Simulation summary

Crystal & Symmetry & Method & Remark & ΔH$_f$ [eV/atom] \\
\hline
orthorhombic CoW$_5$ & Cmmm & PBEsol & - & 0.15 \\
orthorhombic Al$_6$CuNi$_2$Pt$_3$ & Cmmm & LAK & doubtful: it includes the strain energy of another functional's geometry & -0.74 \\
orthorhombic C$_2$CrV$_2$ & Cmc2$_1$ & MS-B86bl & doubtful: it includes the strain energy of another functional's geometry & -0.33 \\
tetragonal OSbSe & I4/mmm & PBEsol+D3(BJ) & - & -0.78 \\